Compound; Symmetry; Theory; Lowest zone-center optical phonon frequency (negative if imaginary) [cm^-1]
HgZn3Te4; P3m1; PBE+D3; -46.17